Crystal, System, Functional, Remark, Result
Al(CH3)3Cl* dissociation to Al(CH3)2Cl* + CH3* on RuAl(100)-Al, -, harmonic transition-state theory on optB88-vdW//rev-vdW-DF2, "the same calculation in rev-vdW-DF2 missed its lab check on barriers; only an estimate, as no saddle converged", base-10 logarithm of the per-site reverse rate constant in s⁻¹ at 300 °C and unit coverages 6.9
decomposition of adsorbed Al(CH3CH(CH2)CH3)2(Me-amd) to adsorbed Al(CH3CH(CH2)CH3)(Me-amd) and CH3CH(CH2)CH3 on the (111) surface of Al3Sc terminated by aluminum and scandium, "Me-amd: N,N'-dimethylacetamidinate", harmonic transition-state theory on RPBE//rev-vdW-DF2, -, base-10 logarithm of the per-site reverse rate constant in s⁻¹ at 300 °C and unit coverages -2.3; log10 of the fraction of gas-phase collisions with the surface that lead to reaction at 300 °C -22.2
reaction CuCl* + Al* → AlCl* + Cu* on Cu(111), -, harmonic transition-state theory on optB88-vdW//rev-vdW-DF2, "the same calculation in rev-vdW-DF2 missed its lab check on barriers; the saddle is only one stage's, and another may be higher; DFT didn't follow the whole path", base-10 logarithm of the per-site reverse rate constant in s⁻¹ at 300 °C and unit coverages 5.7
RuF* → Ru* + F* on O-precovered Ru(0001) (11.8 O/nm²), surface cell area 1.02 nm², harmonic transition-state theory on r²SCAN+rVV10//rev-vdW-DF2, "the same calculation in rev-vdW-DF2 missed its lab check on clean surfaces' barriers; the products may have a lower form, or attract", base-10 logarithm of the per-site reverse rate constant in s⁻¹ at 300 °C and unit coverages 11.6
surface reaction SiClI2* → SiClI* + I* on the Ni-terminated δ-Ni2Si(100) surface (axes b < a < c), -, harmonic transition-state theory on optB88-vdW//rev-vdW-DF2, the same calculation in rev-vdW-DF2 missed its lab check on barriers; an adsorbate has partly split; the path may not begin at the reactant's pose; no saddle was found on the path, base-10 logarithm of the per-site reverse rate constant in s⁻¹ at 300 °C and unit coverages 7.4
conversion of the SiH3OC(CH3)(CHC(CH3)(O)) adsorbate to acetylacetonate and SiH3 adspecies at the Ru/Si-terminated (110) surface of the CsCl-type phase of RuSi, acac: acetylacetonate, harmonic transition-state theory on r²SCAN+rVV10//rev-vdW-DF2, the same calculation in rev-vdW-DF2 missed its lab check on barriers; it probably has a faster way to split, base-10 logarithm of the per-site reverse rate constant in s⁻¹ at 300 °C and unit coverages 6.7; log10 of the fraction of gas-phase collisions with the surface that lead to reaction at 300 °C 0.0
SiHI2* decomposition to SiHI* + I* on the Si termination of C49-TiSi2(021) in the a < c < b cell setting, -, harmonic transition-state theory on optB88-vdW//rev-vdW-DF2, the same calculation in rev-vdW-DF2 missed its lab check on barriers; the saddle has no imaginary mode on a rigid slab; the surface itself rearranges, base-10 logarithm of the per-site reverse rate constant in s⁻¹ at 300 °C and unit coverages 7.4
the reaction AlH3* + CuI* → AlH3I* + Cu* on Al-terminated θ-CuAl2(001), -, harmonic transition-state theory on r²SCAN+rVV10//rev-vdW-DF2, the same calculation in rev-vdW-DF2 missed its lab check on barriers; the surface itself rearranges, base-10 logarithm of the per-site reverse rate constant in s⁻¹ at 300 °C and unit coverages 6.1
H2 dissociation (H2* → 2 H*) on Rh(111) with 3.0 preadsorbed PF3 per nm², surface cell area 1.01 nm², harmonic transition-state theory on rev-vdW-DF2, this method missed its lab check on clean surfaces' barriers, "base-10 logarithm of the per-site reverse rate constant in s⁻¹ at 300 °C and unit coverages 9.1; log10 of the reactive sticking probability at 300 °C, assuming no blocking by the layer 0.0"
surface dissociation step NH2* + * → NH* + H* on Co/Si-terminated CoSi(100), -, harmonic transition-state theory on r²SCAN+rVV10//rev-vdW-DF2, the same calculation in rev-vdW-DF2 missed its lab check on barriers; the slab's lower magnetic state isn't used, base-10 logarithm of the per-site reverse rate constant in s⁻¹ at 300 °C and unit coverages 5.5
the reaction cyclo[CH(SiI3)CHCHCHCH]* → (Cp)* + SiI3* on Si-terminated PtSi(011) (axes b < a < c), -, harmonic transition-state theory on optB88-vdW//rev-vdW-DF2, the same calculation in rev-vdW-DF2 missed its lab check on barriers; a pose with a barely broken bond is lower, base-10 logarithm of the per-site reverse rate constant in s⁻¹ at 300 °C and unit coverages 1.6
splitting of chemisorbed SiHBr2 into adsorbed SiHBr and a bromine adatom on Si-terminated TaSi2(10-12), -, harmonic transition-state theory on r²SCAN+rVV10//rev-vdW-DF2, the same calculation in rev-vdW-DF2 missed its lab check on barriers; the surface itself rearranges; no saddle was found on the path, base-10 logarithm of the per-site reverse rate constant in s⁻¹ at 300 °C and unit coverages 5.4
Mo(NO)(a) → Mo(a) + NO(a) on the (321) face of molybdenum, -, harmonic transition-state theory on RPBE//rev-vdW-DF2, -, base-10 logarithm of the per-site reverse rate constant in s⁻¹ at 300 °C and unit coverages 9.1
SiH2N(CH3)2(a) → SiHN(CH3)2(a) + H(a) on the W(110) facet, -, harmonic transition-state theory on RPBE//rev-vdW-DF2, -, base-10 logarithm of the per-site reverse rate constant in s⁻¹ at 300 °C and unit coverages 10.6
reaction Ti(C2H5)CpCl2* + H* → TiCpCl2* + C2H6* on Al-terminated γ-TiAl(110), -, harmonic transition-state theory on RPBE//rev-vdW-DF2, "may include the slab's own magnetism; the barrier may be far too high, as the path may not begin at the reactant's lowest pose", base-10 logarithm of the per-site reverse rate constant in s⁻¹ at 300 °C and unit coverages -10.9
the reaction Ni(CH2CHCH2)* → Ni(CH2CHCH)* + H* on Al/Ni-terminated NiAl(110) precovered with 6.4 Al(CH3) per nm², 0.94 nm² cell, harmonic transition-state theory on RPBE//rev-vdW-DF2, "the layer rearranges into a higher form than its reference, and a lower one may exist; an adsorbed state may be short-lived", base-10 logarithm of the per-site reverse rate constant in s⁻¹ at 300 °C and unit coverages 12.0